Computed values

With DFT-r2SCAN, we obtain for a freestanding 3.05-nm-thick (001)-oriented thin film of titanium monoaluminide in P4/mmm, no. 123 (symmetric Al-terminated film of 15 layers, indices in the four-atom cell, 300 K, I along [1-10], by projection onto atom-centred spheres) a fraction of the ballistic conductance carried by surface states (more than 75% of their weight within 5 Å of the surface) of 4 %.